PBE+D3(BJ) predicts that Pb2TiS4Se2 (P-3m1) has a density of 6.161 g/cm³, a mean distance to the nearest neighbour of 2.652 Å, a lattice constant a of 3.676 Å and a mean distance from the Pb site to its 6 nearest neighbours of 2.817 Å.
GGA-PBEsol predicts that Al2CuB6 (C2/m) (-3.6% biaxial strain parallel to (001)) has a lattice constant a of 7.957 Å, a lattice constant b of 2.896 Å, a lattice constant c of 6.385 Å, a density of 4.137 g/cm³, a mean distance to the nearest neighbour of 1.885 Å and a shortest distance from Al to its first shell of neighbours of 2.262 Å.